Computed values

| Crystal | Case | Functional | Remark | Mean Bader charge of the interlayer's O atoms [e] | Shortest O–Al interatomic distance [Å] | Shortest O–Ru interatomic distance [Å] |
|---|---|---|---|---|---|---|
| the CsCl-type RuAl(110) / 7.9 O atoms per nm² / CsCl-type RuAl(110) junction | listed from the bottom up, close-packed rows parallel | r²SCAN | an idealized interface | -1.71 | 1.72 | 2.14 |